First-principles data

At the PET-MAD-S 1.6 (machine-learned potential) level, NaPb (Pm-3m) shows a formation energy of -0.22 eV per atom. As measured, NaPb (I41/acd) has a formation enthalpy of -45.9 kJ/mol (298 K).
According to PBE, MgZn2O3 (Cmc21) (44% unlike-species pairs, Cmc21 ordering) has a formation energy of -1.85 eV per atom.
At the r2SCAN level, CsRbClI (P4mm) (remark: doubtful: it includes the strain energy of another functional's geometry) shows a formation energy of -2.02 eV per atom.
At the r2SCAN level, LaAlS3 (I-4m2) (remark: doubtful: it includes the strain energy of another functional's geometry) shows a formation energy of -1.75 eV per atom.
According to SevenNet-l3i5 (machine-learned potential), TiCoAl2 (P3m1) (remark: doubtful: it relaxed to a cell whose proportions differ from the given one's by over 8%) has a formation energy of -0.18 eV per atom.
At the PBEsol level, AgAsSe2 (R-3m) shows a formation energy of -0.09 eV per atom. In experiments on AgAsSe2 (phase not stated), the formation enthalpy is -54.4 kJ/mol (298 K, EMF).
According to r2SCAN, Li3LaPAs (P3m1) has a formation energy of -1.17 eV per atom.
According to r2SCAN, Pb4SSeTe2 (P3m1) has a formation energy of -0.43 eV per atom.
According to PBE, Cs2InBiBrCl5 (I4mm) has a formation energy of -1.44 eV per atom.
At the PBE+U level, Ti4Cr2Ag3O13 (C2/m) shows a formation energy of -2.47 eV per atom.
At the SCAN level, Hf2TiNb3N6 (P3m1) (remark: doubtful: it includes the strain energy of another functional's geometry) shows a formation energy of -1.55 eV per atom.
According to PBE, ordered Hf0.25Ti0.75Si (Pmm2) has a formation energy of -0.49 eV per atom.
At the PET-OMAD-S (machine-learned potential) level, GeSi2C2Sn (Imm2) shows a formation energy of 0.31 eV per atom.
At the PET-OMAD-S (machine-learned potential) level, Ti2P4S (P-6m2) shows a formation energy of -0.16 eV per atom.
At the PBE level, Ti4MoAl3 (Cm) (remark: doubtful: it includes the strain energy of another functional's geometry) shows a formation energy of -0.25 eV per atom.
At the MACE-MPA-0 (machine-learned potential) level, SbB3N4 (Imm2) (remark: doubtful: it includes the strain energy of another functional's geometry) shows a formation energy of -0.12 eV per atom.
At the SevenNet-0 (machine-learned potential) level, Ba2F3Cl (R3m) shows a formation energy of -3.54 eV per atom.
At the PBEsol level, Si3GeN4SeO (P1) (42% unlike-species pairs, P1 ordering) shows a formation energy of -1.05 eV per atom.
At the PBE level, MgCdCu2O4 (P3m1) shows a formation energy of -1.08 eV per atom.
At the LDA level, Ge3SiO8 (C2/m) shows a formation energy of -2.25 eV per atom.
At the SevenNet-l3i5+D3(BJ) (machine-learned potential) level, ScGa2AlN4 (P-42m) shows a formation energy of -1.06 eV per atom.
According to LDA, KInCu2O4 (Amm2) has a formation energy of -1.02 eV per atom.
At the PET-MAD-S 1.6 (machine-learned potential) level, PbMg2S2Se (P3m1) shows a formation energy of -1.17 eV per atom.
At the r2SCAN level, InGaAl2O6 (Cm) (remark: doubtful: it includes the strain energy of another functional's geometry) shows a formation energy of -2.47 eV per atom.
According to revPBE, niobium phosphide (P-6m2) has a formation energy of -1.01 eV per atom.
At the PBE level, indium oxide (Pnma) shows a formation energy of -1.36 eV per atom. Measurements on In2O3 (Ia-3) find a formation enthalpy of -907.1 kJ/mol, or -1.88 eV/atom (298 K).
According to revPBE, L12 Pd3Sn (Pm-3m) has a formation energy of -0.48 eV per atom.
According to PBE, Cs2NiO2 (I4/mmm) (remark: doubtful: it includes the strain energy of another functional's geometry) has a formation energy of -1.11 eV per atom.
At the PBE level, ilmenite-type manganese metastannate shows a formation energy of -1.53 eV per atom.
At the LDA level, PtMoSe2Te2 (P-6m2) shows a formation energy of -0.33 eV per atom.
At the LDA level, ScBN2 (Aem2) (remark: doubtful: it includes the strain energy of another functional's geometry) shows a formation energy of -1.74 eV per atom.
According to PBE+U, Rb3Mg2FeF9 (P63/mmc) has a formation energy of -3.29 eV per atom.